Computed values

Lu₂AlNbO₇ (Cm, monoclinic), +1.6% (001) biaxial strain, out-of-plane dimension fixed by GGA-PBEsol (remark: doubtful) → hole effective mass mh* harmonically averaged over directions 3.286 mₑ
Ta₄RuFe₃ (P4/mmm, tetragonal) by GGA-PBEsol → B0 245 GPa
Fe5Si (C2/m), spins ferromagnetic by r2SCAN+rVV10 → DOS within ~0.2 eV of EF 0.530 states/eV per atom, DOS spin polarization near EF -30.76 %, largest single-site spin moment (m_max) 2.699 μ_B
LiMoPO (Pmma, orthorhombic), (100) biaxial strain, ε = +2.4% by r²SCAN → volume 14.8 Å³/atom